First-principles data

formula & space group & system & method & remark & result \\
\hline
t-ZrO$_2$ (P42/nmc) with 3.12% N on the anion sites and 1.56% compensating O vacancies (per O site) & - & clamped to the polar phase's (001) plane at 0% biaxial strain, in its own lowest orientation, Zr32O61N2 cell & r2SCAN+rVV10 & this method missed its lab check & mean static k value at fixed strain 46.4; out-of-plane static dielectric constant (constant strain, c axis in plane) 59.4; minimum principal static dielectric constant (clamped, constant strain) 19.4; middle principal static relative permittivity at fixed strain 55.1; highest principal static k value at fixed strain 64.7 \\
gas-phase reaction ZrCl3(Me-amd) → ZrCl3 + Me-amd & - & Me-amd: N,N'-dimethylacetamidinato & ωB97M-V//PBE0-D3(BJ) & not checked against measurements; unsure, as CCSD(T) disagrees & ΔH$_{diss}$(298 K) of the bond 456.3 kJ mol⁻¹; G(products) − G(reactants) at 298 K and 1 bar 406 kJ mol⁻¹; G(products) − G(reactants) at 500 K and 1 bar 370 kJ mol⁻¹; G(products) − G(reactants) at 700 K and 1 bar 334 kJ mol⁻¹ \\
In adatom on free-standing 1H-MoS$_2$ monolayer with a Mo monovacancy & - & - & r2SCAN+rVV10 & not checked against measurements; leaving the opening costs more & out-of-plane migration barrier through the layer, starting at the deepest site 1.79 eV \\
Al(EtCp) adsorbed on Al-terminated RuAl(100) & - & - & r2SCAN+rVV10//rev-vdW-DF2 & the same calculation in rev-vdW-DF2 missed its lab check on binding energies & harmonic Gibbs free energy of adsorption at 10 Pa and 200 °C 0.09 eV; harmonic Gibbs free energy of adsorption at 10 Pa and 300 °C 0.37 eV; harmonic Gibbs free energy of adsorption at 10 Pa and 400 °C 0.64 eV \\
polar orthorhombic (Pca21) ZrO$_2$ with Ba on 3.12% of the cation sites and compensating vacancies on 1.56% of the O sites & - & (111) film at -3% biaxial strain, one quasi-random Zr31BaO63 cell & r2SCAN meta-GGA & not checked against measurements & lattice parameter a 5.237 Å; cell parameter b 5.023 Å; unit-cell parameter c 5.073 Å \\
Al$_3$Sc (scandium trialuminide) & #221 & free-standing 0.94 nm thick (111) film, 4 atomic layers, 300 K, current along [10-1] & PBEsol on rescaled r2SCAN geometries & not checked against measurements & ballistic conductance normalised to width 6.23 G₀/nm; ballistic conductance per unit area 0.513 ×10¹⁵ S/m²; area-normalized ballistic conductance relative to bulk 0.890; conductivity normalised by its bulk value at the same constant τ 0.435 \\
gas-phase reaction [MgMe2]2 → 2 MgMe2 & - & - & a collision-limit estimate on r2SCAN-D4//PBE0-D3(BJ) & not checked against measurements & log10 of the upper limit to the high-pressure-limit rate constant (s⁻¹) at 200 °C 3.7; log10 of the upper limit to the high-pressure-limit rate constant (s⁻¹) at 300 °C 6.0; log10 of the upper limit to the high-pressure-limit rate constant (s⁻¹) at 400 °C 7.5 \\
Ga-N bond breaking by H$_3$PO$_4$(aq) in GaN modeled as a GaCl$_2$(H$_2$O)-NH$_2$ cluster & - & 3 further explicit waters, etchant at 1 mol/L, a path on which the metal first binds the new group & r2SCAN-D4/SMD//B3LYP-D4 & this method missed its lab check; in ωB97M-V/SMD it lies below a neighboring minimum, so is no barrier from that side; includes the metal's uptake of water; the metal may hold too few waters & ΔG‡(TS1) vs. separated reactants (Ga–O formation, 25 °C) 14.4 kJ mol⁻¹ \\
V_OH defect (one H inside an O vacancy) in a-In-Ga-Zn-O with In:Ga:Zn = 3:1:2 & - & - & r2SCAN meta-GGA & a learned potential made the glass; not checked against measurements; leaves out levels buried in the valence band; some of its traps are shallow in r2SCAN, and may ionise in a larger cell & standard deviation over sites of the occupied Kohn-Sham defect level, charge -1 0.28 eV \\
α-cristobalite SiO$_2$(101) with single silanols (one OH per surface Si) at 4.9 per nm² & - & reaction O-H* + Mo(NtBu)2(NMe2)2 → O-Mo(NtBu)(NHtBu)(NMe2)2* (addition across a double bond), 1.63 nm² cell & r2SCAN+rVV10 & not checked against measurements & energy of adsorption before reaction, with negative values for bound states -1.20 eV; reaction energy relative to the separated reactants -1.39 eV; reaction energy ΔE, separated reactants → product, at the most favorable site found -1.59 eV \\
Si-terminated HfSi(210) (lattice constants b < c < a) with adsorbed SiH$_3$Cl & - & - & detailed balance with unit sticking on rev-vdW-DF2 & this method missed its lab check on binding energies & log10 k$_{des}$ (s⁻¹) at 200 °C 0.4; log10 k$_{des}$ (s⁻¹) at 300 °C 3.3; log10 k$_{des}$ (s⁻¹) at 400 °C 5.2 \\
zircon-type hafnium silicate & - & complex of F substituting for O and a vacancy on the Si sublattice, charge -3, Cs symmetry & RPBE at r2SCAN's lattice & - & shortest F–Hf bond length at the defect 2.036 Å \\
CsCl-type LiPd & #221 & - & RPBE + Boltzmann transport with electron-phonon scattering & the same calculation in r2SCAN missed its lab check on Hall coefficients for a constant mean free path & weak-field ordinary Hall coefficient at 295 K -1.23 ×10⁻¹⁰ m³/C; Hall mobility limited by electron-phonon scattering at T = 295 K 40 cm² V⁻¹ s⁻¹ \\
polar Pca2₁ ZrO$_2$ with cation-site fractions of 6.25% Ga and 6.25% Nb & - & stress-free, one quasi-random Zr28Ga2Nb2O64 cell & HSE06 hybrid DFT & - & mean static k value at fixed strain 27.1; ε$_a$ at fixed strain (static, long axis) 20.9; κ along b (static, fixed strain) 29.8; static dielectric tensor component ε$_{33}$ at fixed strain, with 3 along the polar axis c 30.5 \\
clean Mo(110) surface & - & reaction Hf(NEtMe)4 → Hf(NEtMe)3* + NEtMe* (Hf(NEtMe)4 = tetrakis(ethylmethylamido)hafnium), 1.12 nm² cell & RPBE//r2SCAN+rVV10 & r2SCAN+rVV10 missed its lab check on barriers; an unconfirmed saddle; crowded by its periodic images & transition-state energy relative to the adsorbed state 0.76 eV; transition-state energy relative to the separated reactants 1.12 eV \\
a free-standing (011) film of 8 cation layers cut from polar orthorhombic (Pca21) Hf0.5Zr0.5O2 & - & polar axis c, Hf and Zr in alternate planes, with 1 H2O taken up on each face per 37 Å² cell & r2SCAN+rVV10 & not checked against measurements; it may have no barrier to the lower form; only metastable & percent change in the distance between cation planes 7 and 8 with respect to the bulk (counting from the positively polarized surface) -11.1 % \\
gaseous CH2Br2 & - & name: dibromomethane & binary-encounter-Bethe (BEB) theory on Hartree-Fock orbitals with an ωB97M-V threshold & not checked against measurements & total ionization cross section at an incident electron energy of 12 eV 0.438 Å²; total ionization cross section at an incident electron energy of 15 eV 2.01 Å²; total ionization cross section at an incident electron energy of 20 eV 4.58 Å²; total ionization cross section at an incident electron energy of 30 eV 7.81 Å²; total ionization cross section at an incident electron energy of 50 eV 10.2 Å²; total ionization cross section at an incident electron energy of 70 eV 10.4 Å² \\
amorphous 1:1:4 indium-gallium-zinc oxide & - & Zn atom (with a share of the trapped electrons; neighbours O at 1.92, 1.96 and 1.98 Å; nearest metal Ga at 2.41 Å; 2.19 Å from the defect) at interstitial H (charge -1; as a hydroxyl; nearest metals Zn at 2.2 Å, Zn at 2.4 Å, Zn at 2.4 Å, Ga at 2.6 Å and In at 2.9 Å) & r2SCAN meta-GGA & not checked against measurements; a learned potential made the glass; it may ionize in a larger cell; metals trap two of the electrons, and in HSE06 such forms are almost never as stable as charge +1; without the cell's charged background, about 0.2 eV higher per unit of positive charge; with the core hole its sign may differ & initial-state Zn 1s core-level binding energy shift relative to the Zn average in the defect-free film 0.12 eV; initial-state chemical shift of the Zn 1s XPS binding energy from the same atom's defect-free value 0.15 eV \\
w-aluminum nitride & - & Pb substituting for Al, charge +1, no free-carrier scattering, averaged over directions & PBEsol (partly with r2SCAN force constants) + T-matrix and Boltzmann transport & the same calculation in r2SCAN missed its lab check on dopants that give free carriers; the defect's scattering is probably a little low; from a small supercell, whose images affect the defect strongly & lattice heat conductivity for 1 × 10¹⁷ defects per cubic centimetre at room temperature 309 W/mK; κ$_L$ at room temperature with 1 × 10¹⁸ defects/cm³ 288 W/mK; κ$_{ph}$ (T = 300 K, n$_{def}$ = 1 × 10¹⁹ cm⁻³) 225 W/mK; lattice thermal conductivity at room temperature for a defect concentration of 1 × 10²⁰ cm⁻³ 107 W/mK; lattice thermal conductivity at room temperature for a defect concentration of 1 × 10²¹ cm⁻³ 26.2 W/mK \\
tin-doped germanium (Fd-3m) with a substitutional dopant concentration of 6.8×10²⁰ cm⁻³ (1.56 at.%) & - & periodic array of neutral dopants, at the undoped r2SCAN lattice, no spin-orbit coupling, conduction band edge taken at L & TASK on r2SCAN geometries & not checked against measurements & ratio of free-carrier concentration in the host bands to dopant concentration 0.00 \\
SiCl$_3$CH$_3$ adspecies on the Si termination of CoSi$_2$(111) & - & - & rev-vdW-DF2 & - & C–H bond distance in the adsorbate 1.10 Å; C–Si bond distance in the adsorbate 1.85 Å; longest silicon-chlorine bond length in the adsorbate 2.06 Å \\
Si(100)-(2×1), with one H on each dimer atom & - & etch step (*O)2(*SiH)SiF + HF(g) → (*O)(*SiH)SiF2 + *OH (HF breaking the Si-O back bond; O inserted in two of its back bonds), 1.18 nm² cell & rev-vdW-DF2//r2SCAN+rVV10 & not checked against measurements & energy change on adsorption of the intact reactant (negative if bound) -0.38 eV; reaction energy from separated reactants to product -0.58 eV \\
glassy InGaZnO$_4$ & - & In atom (bonded to 7 O; to 6 O without the defect; 2.57 Å from the defect) at interstitial H (charge -1; as a hydroxyl; nearest metals In at 2.6 Å, Zn at 2.6 Å, Ga at 2.7 Å, In at 2.7 Å and In at 2.7 Å) & r2SCAN meta-GGA & such values missed their lab check, which had only other elements; a learned potential made the glass; metals trap two of the electrons, and in HSE06 such forms are almost never as stable as charge +1 & ¹¹⁵In quadrupolar coupling constant C_Q -287 MHz; quadrupolar asymmetry parameter η$_Q$ 0.88 \\
hydrogenated amorphous silicon carbonitride (SiCN:H) with 21% H (modelled as Si46N32C26H28) & - & one NH3 molecule, at one cell's bottleneck, in a ring of 8 Si, 3 C and 5 N atoms, centred 1.33 Å from the nearest atom of the undisturbed glass, closest contact H to H 1.70 Å, at the transition state & r2SCAN+rVV10 & the glass is a bond-switching model; bonds of the glass change; for the intact gas, which may also react with the glass; counted from a lower form of the glass; a lower path may be missing & 7th highest harmonic frequency of the guest (host atoms fixed) 690 cm^-1; 8th highest harmonic frequency of the guest (host atoms fixed) 560 cm^-1; 9th highest harmonic frequency of the guest (host atoms fixed) 450 cm^-1; 10th highest harmonic frequency of the guest (host atoms fixed) 300 cm^-1; 11th highest harmonic frequency of the guest (host atoms fixed) 260 cm^-1 \\
pristine (100) surface of TiN & - & reaction Hthd → C11H19O2* + H* (by C-H scission, with the H going to the surface's N; Hthd = 2,2,6,6-tetramethyl-3,5-heptanedione (enol)), 1.78 nm² cell, gas at 10 Pa & transition-state theory on rev-vdW-DF2//r2SCAN+rVV10 & this method missed its lab check on sticking probabilities; with estimated vibrations & log10 of the first-order rate constant for reaction of the adsorbed species, in s⁻¹, at 250 °C -3.6 \\
a-In-Ga-O (cation ratio In:Ga = 2:1) & - & O atom (bonded to 3 In and 1 Ga; 3.12 Å from the defect) at an O vacancy (charge 0; the missing O was bonded to 2 In and 1 Ga; nearest metals In at 1.7 Å, In at 1.7 Å, Ga at 2.6 Å, Ga at 3.1 Å and Ga at 3.3 Å) & LAK on r2SCAN geometries & such values missed their lab check; a learned potential made the glass; it may ionize in a larger cell & ¹⁷O QCC (C_Q) -2.53 MHz \\
the reactant complex of the gas-phase abstraction HfCl4 + CH3 → HfCl3 + CH3Cl & - & doublet & ωB97X-D3(BJ) & - & Hf–Cl separation for the bond that undergoes scission in the reaction 2.33 Å; Hf-Cl Mayer bond order (bond broken by the reaction) 1.13; r(C–Cl) for the bond made in the reaction 3.29 Å; C-Cl Mayer bond order (bond formed by the reaction) 0.00 \\
zincblende Al$_{0.83}$Sc$_{0.17}$N with 8.33% Lu cation substitution & - & stress-free, one quasi-random Al36Sc8Lu4N48 cell & r2SCAN+rVV10 & - & average effective coordination number of N 3.8; average bond length of N 1.937 Å \\
wurtzite AlN doped with Be on 6.25% of cation sites and charge-compensated by vacancies on 2.08% of the N sites & - & stress-free, one quasi-random Al45Be3N47 cell, single domain & DFT (PBEsol) & not checked against measurements & C$_{11}$ 353 GPa; C$_{12}$ 130 GPa; C$_{13}$ 104 GPa; C$_{33}$ 327 GPa; C$_{44}$ 105 GPa \\
copper (110) surface, bare before adsorption, with 5.6 × 10¹⁴ N atoms/cm² adsorbed & - & 0.72 nm² cell & RPBE//r2SCAN+rVV10 & a rebuilt layer, which a real surface needn't reach; r2SCAN+rVV10 missed its lab check on level shifts & work function Φ 4.89 eV; work-function difference, modified minus unmodified surface 0.59 eV \\
fluorinated rutile SnO2(110), with 4.7 terminal F and 4.7 bridging F per nm² & - & etch step *SnF + HF(g) → *SnF-F + H (on 1 O) (HF splitting its H-F bond), 1.29 nm² cell & HSE06-D3(BJ)//r2SCAN+rVV10 & sensitive to the slab's thickness & theoretical HOMO–LUMO gap of the thin slab before the step, including surface states 3.25 eV; highest occupied level of the slab relative to the vacuum level before reaction -10.97 eV; pre-reaction lowest unoccupied energy level of the slab with respect to vacuum -7.72 eV; theoretical thin-slab band gap including surface states at the transition state 3.23 eV; theoretical thin-slab band gap including surface states with the products adsorbed 3.25 eV \\
gas-phase dissociation ZnMe(NSi2H6)⁺ → ZnMe⁺ + NSi2H6 & - & - & ωB97M-V//ωB97X-D3(BJ) & not checked against measurements & ΔE of dissociation at 0 K 2.61 eV \\